We ran r²SCAN+rVV10 on one Bi atom on free-standing pristine monolayer h-BN (where it lands, in a periodic sheet of 72 atoms) and found that its top filled electronic level, measured from the vacuum level on the side where the atom sits is -5.32 eV and its LUMO level, with the atom-side vacuum level as zero is -2.78 eV. We ran PW6B95-D3(BJ)//ωB97X-D3(BJ) on the product complex of the gas-phase ligand exchange NiCp2 + AlCl3 → NiCpCl + AlCpCl2 (spin triplet) (remark: not checked against measurements) and found that its enthalpy relative to the separated reactants at 298 K is -74.6 kJ/mol. We ran optB86b-vdW on r²SCAN geometries on dissolved In in WSi2 (I4/mmm) (rich limits set by the pure elements or spontaneous vacancies, ignoring other compounds) (remark: the same calculation in r2SCAN missed its lab check; may not be converged with the cell's size; this route is in doubt) and found that its equilibrium activation energy for diffusion by the Si vacancy mechanism, relative to its most stable site (W-rich limit) is 2.09 eV and its equilibrium activation energy Q for diffusion via Si vacancies in the Si-rich limit, measured from its lowest-energy site is 2.55 eV. When an added C atom (bonded to 3 Si at 1.74 to 1.81 Å; 2.7 Å into the amorphous SiO2 from the electrode's outer plane) at C on O's site (2.7 Å into the amorphous SiO2 from the electrode's outer plane) in a stack of TiN(001)/amorphous SiO2/TiN(001) with an excess of 1.7 O atoms nm⁻² is calculated with r²SCAN ΔSCF (remark: atoms' shifts narrowly missed their lab check; one small model of the interface; atoms move off their sites; the oxide's binding energies are probably too high), the EB(C 1s) relative to EF, calibrated to one measured peak is 281.93 eV. We ran LC-ωPBE-D3(BJ)/SMD//B3LYP-D4 on Si–O bond cleavage in Si(OSiH3)(OH)2-OSiH3 (a cluster model of SiO2) by HCl in aqueous solution (reactants plus 3 explicit H2O, preformed etchant complex conc. 1 M, associative mechanism) (remark: this method missed its lab check) and found that its reactant-complex free energy at 25 °C, referenced to the free reactants is 13.3 kJ/mol, its free energy ΔG of the reaction intermediate referenced to infinitely separated reactants (adduct, 25 °C) is 80.1 kJ/mol, its Gibbs energy at 25 °C of the second transition state, where the silicon–oxygen bond breaks, referenced to infinitely separated reactants is 89.2 kJ/mol and its relative Gibbs energy of the post-reaction complex (25 °C, separated reactants as zero) is 60.0 kJ/mol. When the gas-phase dissociative electron attachment e⁻ + Sn(OH)(OiPr) → Sn(OH)⁻ + OiPr is calculated with r²SCAN-D4//ωB97X-D3(BJ) (remark: not checked against measurements), the thermodynamic threshold (T = 0 K) is 2.50 eV. We ran rev-vdW-DF2 on the band of the O-H stretch of hydrogen-bonded OH bonded to two Al (one mode per cell) at the reacting site after the step O-H* + SiMe2(NMe2)2 → O-SiMe2(NMe2)* + HNMe2 on hydroxylated α-Al2O3(0001) slab bearing 15.3 bridging OH per square nanometer of surface (simulation cell of 1.4 nm²) (remark: not checked against measurements; the product may have lower forms) and found that its surface-normal component of the infrared intensity per cell is 480 km/mol. When bis(ethylcyclopentadienyl)ruthenium adsorbed on a full inhibitor layer of pivalic acid (bound by tBuCOOH → C5H9O2* + ½ H2; 3.8 per nm²) on Ru (0001), bare (supercell area of 1.57 nm²) is calculated with optB88-vdW//r²SCAN+rVV10 (remark: not checked against measurements), the adsorption energy of the intact molecule, negative when bound is -0.85 eV. We ran ωB97X-D3(BJ) on the gas-phase reaction Ru(tmm)(CO)2 + Si(OH)(CH3)(OSiH3)2 → RuH(OSi(CH3)(OSiH3)2)(tmm)(CO)2 (second reactant: a molecular model of a silanol beside a methyl; surface modeled: a low-k organosilicate; tmm: trimethylenemethane) and found that its ΔS‡ (298 K, 1 bar, singlet path, vs. separated reactants) is -204.0 J/(mol K) and its ZPE contribution to ΔH‡ relative to the separated reactants on the singlet surface is -6.9 kJ/mol. When Si3Ge (space group P-4m2) with 4.17% of the Si atoms replaced by Sb (1.5×10²¹ cm⁻³) (ordered alloy, periodic array of neutral dopants, site beside 2 Si and 2 Ge, at the undoped r2SCAN lattice, site symmetry mm2, no spin-orbit coupling) is calculated with LAK on r²SCAN geometries (remark: the same calculation in HSE06 missed its lab check; another form is close in energy, and other methods may prefer it; the sampled k-points may miss some valleys), the height of the Fermi level above the valence band top is 1.380 eV, the electron conductivity effective mass is 0.478 m₀ and the unscreened Drude plasma energy is 2.08 eV. When N adsorbed on Mo(111) (N areal density 1.9 nm⁻², minimum-energy site) is calculated with rev-vdW-DF2, the maximum displacement of the host atoms is 0.23 Å and the energy cost of distorting the host lattice is 0.45 eV. We ran ωB97M-V//ωB97X-D3(BJ) on gaseous BMe(AsH3) (name: (arsine)(methyl)boron) (remark: the ion is at best metastable) and found that its weight of B-centered 2p orbitals in the relaxed anion's excess-electron orbital is 50 %, its weight of H-centered 1s orbitals in the relaxed anion's excess-electron orbital is 26 %, its weight of As-centered 4p orbitals in the relaxed anion's excess-electron orbital is 10 %, its excess-electron orbital weight outside the occupied free-atom shells (relaxed anion) is 12 % and its r_rms of the extra electron's orbital in the relaxed anion is 2.5 Å. We ran r²SCAN+rVV10 on the etch step (*Si)GeI3 → *SiI + GeI2(g) (GeI2 leaving) on (111) surface of silicon with every outermost atom terminated by a single hydrogen atom (in-plane cell area of 1.15 nm²) (remark: this method missed its lab check on barriers) and found that its activation energy is 0.99 eV. When Mn_i migration in monoclinic ZrO2 (P21/c) (path: the lowest for long-range travel along one line, charge +3) is calculated with DFT (PBEsol) (remark: not checked against measurements), the migration barrier is 2.64 eV. We ran transition-state theory with Eckart tunneling on ωB97M-V//ωB97X-D3(BJ) on the gas-phase abstraction Mo(N(CH3)2)4 + OH → Mo(CH3NCH2)(N(CH3)2)3 + H2O (remark: not checked against measurements; in ωB97M-V at 300 °C it's limited by collisions, so only an upper bound; spin-contaminated; part of the path wasn't followed, so the barrier may be higher; overstated, as the saddle lies below the reactants) and found that its log10(k∞/cm³ molecule⁻¹ s⁻¹) at 100 °C is -9.3, its log10(k∞/cm³ molecule⁻¹ s⁻¹) at 200 °C is -9.2, its log10(k∞/cm³ molecule⁻¹ s⁻¹) at 300 °C is -9.2 and its log10(k∞/cm³ molecule⁻¹ s⁻¹) at 400 °C is -9.1. We ran LAK ΔSCF on r²SCAN geometries on an O atom (of a hydroxyl; neighbours Ga at 1.86 Å (which has 4 O), Zn at 1.93 Å (4 O); H at 1.001 Å; 1.0 Å from the defect) at interstitial H (charge +1; as a hydroxyl; nearest metals Zn at 2.3 Å, Ga at 2.4 Å, Zn at 2.6 Å, Zn at 2.8 Å and Ga at 3.1 Å) in amorphous Ga-Zn oxide (Ga:Zn = 2:1) (remark: a learned potential made the glass; without the cell's charged background, about 0.2 eV higher per unit of positive charge) and found that its O 1s BE shift vs. mean O BE of the defect-free film is 1.10 eV.